amorphous In-Ga oxide (In:Ga = 1:5), In atom (with a share of the trapped electrons; neighbours O at 2.18, 2.19, 2.19, 2.21 and 2.53 Å; nearest metal In at 2.86 Å; 3.7 Å from the defect) at interstitial H (charge -1; as a hydroxyl; nearest metals Ga at 2.5 Å, Ga at 2.6 Å, Ga at 2.8 Å, Ga at 3.0 Å and Ga at 3.2 Å) by r2SCAN ΔSCF (remark: not checked against measurements; a learned potential made the glass; metals trap two of the electrons, and in HSE06 such forms are almost never as stable as charge +1; includes a lasting rearrangement of the glass; without the cell's charged background, about 0.2 eV higher per unit of positive charge) => In 3d core-level binding energy shift relative to the In average in the defect-free film -0.33 eV
short-circuited RhAl(001)/Zn0.67Mg0.33O(0001)/RhAl(001) capacitor with a wurtzite film and Al-terminated electrodes, film 8 cation planes thick, ordered alloy with zigzag chains of the rarer cation, CsCl-type RhAl electrodes strained to fit it, single polarization domain by PBEsol on r2SCAN+rVV10 geometries (remark: the same calculation in r2SCAN+rVV10 missed its lab check; the electrode is strained by up to 5.8%; an interface reacted; a band edge is near the Fermi level in r2SCAN+rVV10, so carriers may spill into the film; includes any change in the interface's bonding) => electron barrier change ΔΦn upon polarization switching (away from the electrode minus toward it) -0.52 eV
the gas-phase oxidative addition RuH2(PF3)3 + SiH2Cl2 → RuH3(SiHCl2)(PF3)3 by ωB97M-V//ωB97X-D3(BJ) (remark: this method missed its lab check on transition metals' reaction enthalpies) => 298 K reaction enthalpy -137.3 kJ mol⁻¹, reaction Gibbs energy ΔrG at 100 °C and 1 bar -65.5 kJ mol⁻¹, reaction Gibbs energy ΔrG at 200 °C and 1 bar -45.2 kJ mol⁻¹, reaction Gibbs energy ΔrG at 300 °C and 1 bar -24.9 kJ mol⁻¹, reaction Gibbs energy ΔrG at 400 °C and 1 bar -4.7 kJ mol⁻¹
ditantalum silicide (I4/mcm), unsupported nanowire of diameter 0.85 nm with its axis along [001], made, 18-atom Ta12Si6 repeat unit by r2SCAN (remark: magnetic here, unlike the bulk, perhaps spuriously) => mean relative bond-length change Δd/d0 on relaxing the ideal bulk-truncated structure -1.2 %, largest center-to-center distance between atoms across the nanowire 7.3 Å
HI adsorbed on Al-terminated θ-CuAl2(001) precovered with 6.8 I per nm², 1.46 nm² cell by optB88-vdW//rev-vdW-DF2 (remark: the same calculation in rev-vdW-DF2 missed its lab check on clean surfaces; an adsorbed state may be short-lived) => change in adsorption energy relative to the clean surface (positive = weaker binding) 0.05 eV
amorphous In-Ga oxide (In:Ga = 1:1), O atom (bonded to 2 In and 1 Ga; 3.08 Å from the defect) at an O vacancy holding one H (charge +1; as H on metal; the missing O was bonded to 3 In and 1 Ga; nearest metals In at 2.0 Å, In at 2.1 Å, Ga at 2.4 Å, In at 2.6 Å and In at 3.8 Å) by HSE06 on r2SCAN geometries (remark: such values missed their lab check; a learned potential made the glass) => nuclear quadrupole coupling constant C_Q of ¹⁷O 4.89 MHz
germanium (Fd-3m), interstitial F at the perfect screw dislocation, Burgers vector 1/2⟨110⟩, line along ⟨110⟩, core structure: glide set, reconstructed with a double period, one defect per 16.1 Å of line by r2SCAN => d_min(F–X) in bulk, X = any neighboring atom, charge state -1 2.42 Å, Löwdin charge of F in the bulk, charge state -1 -0.58 e
ScAl (Pm-3m), point defect W_Al, Δμi ≤ 0 and vacancy E_f ≥ 0 as the only bounds on the rich limits, no limits from other compounds by r2SCAN (remark: not checked against measurements) => solution energy of W under Sc-rich conditions, relative to bulk W -0.43 eV, solution energy of W under Al-rich conditions, relative to bulk W 0.55 eV
a-InGaZnO4 surface at a coverage of 6.9 OH/nm², band of the Mo-O stretch of O bonded to Ga and Mo (the lower in wavenumber of 2 such; one mode per cell) at the reacting site after the step O-MoO2Cl* + H2O → O-MoO2(OH)* + HCl (earlier: MoO2Cl2 binds at O-H and loses Cl as HCl), slab model with a cell area of 1.2 nm² by r2SCAN+rVV10 (remark: one small patch, and a learned potential made the glass; the product may have lower forms) => average length of the stretching bonds 1.822 Å, k∥ (Cartesian, interatomic, along the bond) 27.9 eV/Å², fraction of the band's vibrational character from the assigned motion 52 %
reaction Al(CH3)2* + NiCl2* → Al(CH3)2Cl* + NiCl* on the Al-terminated NiAl(100) surface by harmonic transition-state theory on rev-vdW-DF2 (remark: this method missed its lab check on barriers; close to its periodic image, so may depend on the cell's size; further bonds break past the saddle) => log10 of the forward rate constant in s⁻¹ at 200 °C, per site at unit coverages 7.9, log10 of the forward rate constant in s⁻¹ at 300 °C, per site at unit coverages 8.7, log10 of the forward rate constant in s⁻¹ at 400 °C, per site at unit coverages 9.3, base-10 logarithm of the per-site reverse rate constant in s⁻¹ at 300 °C and unit coverages 9.1
gas-phase dissociative ionization e⁻ + Sn(iPr)(NMe2) → Sn(NMe2) + iPr⁺ + 2 e⁻ by CCSD(T)//ωB97X-D3(BJ) (remark: not checked against measurements) => thermodynamic threshold (T = 0 K) 9.56 eV
NO* on CH2CHCH2-precovered Mo(110), 2.7 CH2CHCH2 nm⁻², periodic surface cell of 1.12 square nanometres by optB88-vdW//rev-vdW-DF2 (remark: the same calculation in rev-vdW-DF2 missed its lab check on clean surfaces) => adsorption energy E_ads (negative = bound) -3.82 eV, change in adsorption energy relative to the clean surface (positive = weaker binding) -0.02 eV
O vacancy with added S near the amorphous HfO2/amorphous SiO2 interface, a-HfO2 side of interface 1, d = 0.3 Å by r2SCAN (remark: one site in one model; shallow levels aren't counted; includes a wider rearrangement of the stack; a charge that is stable in HSE06 wasn't tried in r2SCAN) => stable defect charge at EF − EV = 0, with EV that of a-HfO2 3 e, most stable charge state when EF lies at the CBM of a-HfO2 -1 e
α-cristobalite SiO2(101) surface with 2.4 OSi(CH3)3 and 2.4 OH groups per nm², Zr atom (in a molecule with no bond to the surface; bonded to 3 N and 5 C) of intact adsorbed ZrCp(NMe2)3, adsorption density 0.61 nm⁻² by HSE06 ΔSCF on r2SCAN+rVV10 geometries (remark: its lab check passed, but had no case like this; one of several forms of this termination; its calibration, in a metal, may not carry over; less sure for a transition metal in a compound) => Zr 3d5/2 core ionization energy (relative to the vacuum level of the surface with no adsorbate, calibrated using one experimental peak) 184.67 eV
capacitor stack at 0 V (film: wurtzite Al0.67Sc0.33N (0001), both electrodes: Ru (0001)), 8 cation planes thick, ordered alloy with zigzag chains of the rarer cation, hcp Ru strained to fit the film, abrupt single-domain model, with 1/3 N removed for each outermost cation at its top interface, polarized away from the top interface by PBEsol on r2SCAN+rVV10 geometries (remark: the same calculation in HSE06 missed its lab check) => n-type SBH (polarization away from the interface) 1.05 eV, electron injection barrier at the electrode to which the polarization points 1.47 eV, hole Schottky barrier height with polarization pointing away from the interface 1.79 eV, EF − EV at the interface that the polarisation points towards 1.37 eV
amorphous Si3N4 with 4.3 F and 4.3 NH per nm², Al atom (bonded to 3 Cl, and to N of the surface) of intact adsorbed AlCl3, coverage 0.86 per nm² by r2SCAN ΔSCF on r2SCAN+rVV10 geometries (remark: its lab check passed, but had no case like this; one small patch, and a learned potential made the glass; the surface is metastable, as it has a lower form; its calibration, in a metal, may not carry over) => Al 2p3/2 core ionization energy (relative to the vacuum level of the surface with no adsorbate, calibrated using one experimental peak) 79.61 eV
β-gallium(III) oxide (C2/m), F_O–Fe_Ga complex, charge 0, spin 2, on the O site with 3 Ga at a mean 1.91 Å and the Ga site with 6 O at a mean 2.00 Å, about C1 symmetry, nucleus: Ga with 4 O at 1.81 to 1.86 Å, 3.37 Å from the atom with the most spin by DD-PBE0 on HSE06 geometries => CQ(⁶⁹Ga) 17.6 MHz, Voronoi spin population of the atom 0.005 electrons
Si DB (3 N back-bonds) with P on the Si site, Si3N4 on polar GaN, near-interface, 5.1 Å from the N-face GaN (000-1) interface (interface 2) into the amorphous Si3N4 by HSE06 (remark: one site in one model) => total spin magnetic moment (q = +1) 1 μ_B, shortest bond distance from the P atom, to a neighbouring N, charge state +1 1.613 Å, q_IAO(P), charge state +1 1.39 e, largest Hirshfeld atomic magnetic moment, on P, in charge state +1 0.50 μ_B
the reaction NH3* + O* → NH2* + OH* on Rh(111) precovered with 9.9 O per nm², 1.01 nm² cell by RPBE//rev-vdW-DF2 (remark: the layer rearranges into a higher form than its reference, and a lower one may exist; the search may have missed a lower arrangement of the layer) => ΔE‡ from the separately adsorbed reactants 1.49 eV
rhombohedral LAO (R-3c), vanadium atom occupying an aluminum lattice site by HSE06 (remark: less sure for a partly filled d or f shell; r2SCAN misplaces the host's 4f levels; the host's gap may be too narrow; this method missed its lab check) => (+/2+) thermodynamic transition level above the valence band edge 1.62 eV, (+/2+) thermodynamic transition level below the conduction band edge 3.85 eV, (0/+) thermodynamic transition level above the valence band edge 2.73 eV, (0/+) thermodynamic transition level below the conduction band edge 2.75 eV, (-/0) thermodynamic transition level above the valence band edge 4.29 eV, (-/0) thermodynamic transition level below the conduction band edge 1.19 eV
amorphous indium-zinc oxide (1:2 In:Zn), O atom (bonded to 1 In and 3 Zn; 3.15 Å from the defect) at an O vacancy holding one H (charge +1; as H on metal; the missing O was bonded to 1 In and 3 Zn; nearest metals Zn at 1.9 Å, Zn at 1.9 Å, In at 2.4 Å, Zn at 2.8 Å and In at 3.0 Å) by r2SCAN (remark: such values missed their lab check; a learned potential made the glass; includes a lasting rearrangement of the glass) => nuclear quadrupole coupling constant C_Q of ¹⁷O 2.80 MHz, asymmetry ηQ of the quadrupole coupling tensor 0.62
molybdenum cluster (n = 6) on a bare monoclinic-phase WO3(001) substrate, adsorption only, no surface reaction by HSE06+D3(BJ)//r2SCAN+rVV10 (remark: the same calculation in r2SCAN+rVV10 missed its lab check; may include a change of the surface itself; an atom lies within the surface; the flat form isn't level) => flat-lying to heaped or upright conversion energy -1.39 eV
ruthenium aluminide (Pm-3m), point defect O_i by RPBE (remark: not checked against measurements; a lower pair with a displaced host atom isn't counted) => formation energy above that of the most favorable O site, at the Al-rich extreme where the formation energy of a native defect falls to zero 0.05 eV
excess Ga atom in non-crystalline Ni60Nb40, inserted into the largest voids, then relaxed, average over sites by r2SCAN (remark: this method missed its lab check; a learned potential made the glass; single hops understate the barrier to diffusion) => lowest hopping barrier (single jump) 1.19 eV
short-circuited metal/insulator/metal stack of monoclinic P21/c HfO2(001) with O-terminated RuO2(100) contacts on both sides, 8 cation planes thick, clamped to the polar phase's lattice, twofold axis a along the polar phase's long axis, rutile RuO2 strained to fit the film, single domain, at the wider of its two interfaces by r2SCAN+rVV10 (remark: not checked against measurements; an electrode reconstructed; an interface reacted; the film reconstructed here) => areal density of Hf(film)–Ru(electrode) contacts 14.0 per nm², shortest Hf(film)–Ru(electrode) distance 2.78 Å, average Hf(film)–Ru(electrode) bond length 3.34 Å
pre-reactive complex for gas-phase ligand exchange between MoH(O)2Cl and AlH3 to form MoH2(O)2 and AlH2Cl, spin singlet by ωB97M-V//ωB97X-D3(BJ) (remark: not checked against measurements) => enthalpy relative to the separated reactants at 298 K -94.6 kJ mol⁻¹
gallium nitride, Be_Ga–Zn_Ga complex, charge -1, spin 1/2, about C1 symmetry, nucleus: Ga with 4 N at 1.95 to 1.97 Å, 4.59 Å from the atom with the most spin by HSE06 => Voronoi spin population of the atom 0.006 electrons, atomic p spin population ρp (PAW sphere) 0.006 electrons, d-orbital spin population in the atom's PAW sphere 0.002 electrons
amorphous 1:1:2 indium-gallium-zinc oxide, O atom (bonded to 4 Zn; 2.64 Å from the defect) at an O vacancy (charge +2; the missing O was bonded to 4 Zn; nearest metals Zn at 1.9 Å, Zn at 2.2 Å, Zn at 2.4 Å, Zn at 2.7 Å and Zn at 2.9 Å) by LAK on r2SCAN geometries (remark: such values missed their lab check; a learned potential made the glass) => nuclear quadrupole coupling constant C_Q of ¹⁷O -1.83 MHz
hydroxylated hexagonal La2O3(0001) with a surface OH concentration of 10.0 × 10¹⁴ cm⁻², Al atom (in C2H6AlO; bonded to O and C, and to 2 O of the surface) of the adsorbed product of the step O-AlEt2* + H2O → O-AlEt(OH)* + C2H6 (earlier: AlEt3 monomer binds at O-H and loses Et as C2H6), adsorption density 0.83 nm⁻² by PBEsol ΔSCF on r2SCAN+rVV10 geometries (remark: its lab check passed, but had no case like this; one of several forms of this termination; the surface is metastable, as it has a lower form; its calibration, in a metal, may not carry over; the product may have lower forms; a little less sure, as it converged slowly) => Al 2p3/2 core ionization energy (relative to the vacuum level of the surface with no adsorbate, calibrated using one experimental peak) 76.80 eV
m-zirconium dioxide, point defect Au_Zr, total magnetization (μB): 1 for q = -4, 0 for q = -5 by r2SCAN + one-dimensional multiphonon theory with HSE06 coupling (remark: it has rearranged away from the named sites; one charge is never the lowest (negative U); an unsure charge correction; other routes probably dominate; the repulsion is overstated; such values missed their lab check badly, and real capture can be far faster) => direct MPE electron capture cross section at 300 K (initial charge -4) 6.6e-23 cm²
(0001) LaF3 surface, ligand transfer F* + NbCl5 → Cl* + NbFCl4, which hands Cl to a top La atom (originally bonded to 9 F), in-plane supercell area: 1.33 nm2 by HSE06-D3(BJ)//r2SCAN+rVV10 (remark: r2SCAN+rVV10 missed its lab check on barriers; a higher saddle may lie on the way; a lower path may exist) => activation energy from the adsorbed state 0.91 eV, energy of the transition state relative to the isolated reactants -0.99 eV, reverse activation barrier relative to the adsorbed products 0.19 eV
amorphous gallium-zinc oxide (2:1 Ga:Zn), O atom (bonded to 3 Ga and 1 Zn; to 2 Ga and 1 Zn without the defect; 2.60 Å from the defect) at interstitial H (charge -1; as H on metal; nearest metals Zn at 1.7 Å, Ga at 1.7 Å, Ga at 3.2 Å, Ga at 3.3 Å and Ga at 3.4 Å) by LAK on r2SCAN geometries (remark: such values missed their lab check; a learned potential made the glass; usually not the lowest form at this charge; includes a lasting rearrangement of the glass) => nuclear quadrupole coupling constant C_Q of ¹⁷O -3.95 MHz